compound  space group  system  functional  remark  result  expt.
Al₃CuNiPt  R3m  -  r2SCAN  -  cell length a 4.028 Å; cell parameter along the c axis 20.21 Å  -
YAlSi  Cmcm  (110) surface, 7.4 Å film  PBEsol  -  average nearest-neighbour interatomic distance 2.677 Å; slab thickness between the outermost nuclei 6.698 Å; shortest interatomic distance d_min 2.561 Å  -
ordered Hf₀.₅ZrTi₀.₅S₃O  C2  -  PBEsol  -  theoretical density 4.121 g/cm³; average nearest-neighbour interatomic distance 2.201 Å; cell length a 6.945 Å; unit cell dimension b 10.60 Å; cell parameter along the c axis 6.932 Å; conventional-cell β 90.16 degrees  -
SiO₂ (silica)  P6₃22  neutral O self-interstitial (Oᵢ), 36-atom simulation cell  PBE  -  net spin magnetisation per cell 2 Bohr magnetons  -
FeSe2  Pa-3  -  PET-OMat-S (machine-learned potential)  -  E_f -0.3 eV atom⁻¹  FeSe2 (phase not stated): formation enthalpy = -108.7 kJ/mol (298.15 K, derived from measured decomposition enthalpy at 857 K, decomposition calorimetry)
perovskite europium titanate  Pm3̄m  -  PBEsol  -  electronic density of states near the Fermi level (within about 0.4 eV) 0.766 states/eV per atom; spin polarization near EF 72.17 %; highest spin moment of any atom 6.491 Bohr magnetons  -
ordered Mg₀.₅Cd₀.₅S₀.₅Se₀.₅ (112̄0)  P3m1  thickness t = 8.3 Å  HSE06@PBE  -  calculated minimum direct band gap 3.269 eV  -
TiOBr (titanium oxybromide)  Pmmn  2D sheet, 1L  PBE+D3(BJ)  -  calculated VBM–CBM gap 0.0 eV  bulk TiOBr (Pmmn): band gap = 1.65 eV (bulk)
LaY  R3m  (11-20) surface, 3.7 Å film  r2SCAN  -  work function φ 2.7 eV  -
TlAgTe (010)  Pnma  thickness t = 7.4 Å  MACE-MPA-0 (machine-learned potential)  -  surface energy 0.2 J m-2  -
rock-salt titanium nitride (110)  -  thickness t = 4.5 Å  PBEsol  -  work function φ 3.3 eV  TiN (Fm-3m): work function = 4.7 eV
ordered LaAl₀.₅Ga₀.₅O₃  C2/m  -  r2SCAN+D3(BJ)  -  effective mass of electrons 0.70 m_e  -
TaSi₂C₃  P3m1  -  PBEsol  -  electronic density of states near the Fermi level (within about 0.2 eV) 0.399 states/eV per atom  -
cubic indium germanate  -  Bi on the Ge site (Bi_Ge), sublattice concentration 1/8  r2SCAN+D3(BJ)  doubtful: the moment doesn't fit the electron count, so bands are partly filled on this k-mesh  net spin magnetisation per cell 0.889 Bohr magnetons; highest spin moment of any atom 0.164 Bohr magnetons  -
TiSiO4  Cmmm  (010) surface, 6.2 Å film  MACE-MPA-0+D3(BJ) (machine-learned potential)  -  surface energy 1.0 J m-2  -
ordered GaSe₀.₅S₀.₅  R3m  2D sheet, N = 4 layers  r2SCAN+D3(BJ)  doubtful  EA 4.5 eV  -
Mg3Cd  Pm-3m  (111) surface, 5.0 Å film  LDA  -  surface energy 0.7 J m-2  -
TiTaO₄ (010)  Cmmm  thickness t = 13.6 Å  PBE  -  work function φ 4.3 eV  -
rock-salt niobium carbide (001)  Fm3̄m  thickness t = 17.8 Å  PBEsol  -  electronic density of states near the Fermi level (within about 0.2 eV) 0.380 states/eV per atom  -
ScAlN2  P4/mmm  (110) surface, 6.4 Å film  HSEsol  -  calculated VBM–CBM gap 2.4 eV  -
GaIn₂Se₂S  Cm  2D sheet, 1L  PBE+D3(BJ)  -  energy of cleavage 0.3 J m-2  -
ordered Hf₀.₅Ti₀.₅MoC₂  C2/m  -  PBE  -  cell length a 10.41 Å; unit cell dimension b 3.102 Å; cell parameter along the c axis 5.444 Å; theoretical density 8.938 g/cm³; average nearest-neighbour interatomic distance 2.159 Å; conventional-cell β 99.60 degrees  -
Si₂CGe  P4̄m2  -  PBEsol  -  electronic density of states near the Fermi level (within about 0.4 eV) 0.190 states/eV per atom  -
ordered W₀.₅Mo₀.₅Se₁.₅S₀.₅  -  2D sheet  PBE  doubtful  IP 5.2 eV  -
ZnTe (zinc telluride)  F4̄3m  neutral H in an interstitial position (Hᵢ), 32-atom simulation cell  PBEsol  -  max. displacement of host atoms 0.997 Å  -
ordered ZnGa₁.₅Al₀.₅O₄  R3̄m  -  SevenNet-l3i5+D3(BJ) (machine-learned potential)  -  volume 10 Å³ per atom  -
In2GaAs3  P3m1  (11-20) surface, 8.4 Å film  HSEsol  -  calculated VBM–CBM gap 1.6 eV  -
ordered Mg₀.₂Zn₀.₈Te (112̄0)  R3m  thickness t = 6.6 Å  PBE  -  surface energy 0.3 J m-2  -
WSiC₂ (112̄0)  P3m1  thickness t = 7.7 Å  PBEsol  doubtful: the gap is so narrow that the bands may be crossed or inverted  calculated VBM–CBM gap 0.1 eV  -
W2MoSi6  Immm  (001) surface, 9.7 Å film  PBE  -  average nearest-neighbour interatomic distance 2.572 Å; slab thickness between the outermost nuclei 7.980 Å; shortest interatomic distance d_min 2.533 Å  -
ZnCuO₂  P3m1  -  rSCAN  doubtful: it includes the strain energy of another functional's geometry  E_f -1.1 eV atom⁻¹  -
CuPd₂Li (110)  Fm3̄m  thickness t = 4.2 Å  r2SCAN  doubtful: it includes the strain energy of another functional's geometry  surface energy 1.3 J m-2  -